First-principles data

formula & space group & method & result \\
\hline
Si(111) terminated with 2/3 ML CH$_3$ and 1/3 ML CN under +1% strain & - & VASP (HSE06) & ionization potential 5.99 eV \\
LuOs3B2 & P6/mmm & r²SCAN & net spin moment 0.00 μB per atom \\